monoclinic Sr4RaBaS6 in C2/m, #12 by OFR2 (remark: doubtful: it includes the strain energy of another functional's geometry) → enthalpy of mixing ΔH_mix from the P-3m1 end members RaSr2S3 and BaSr2S3 1.368 meV atom⁻¹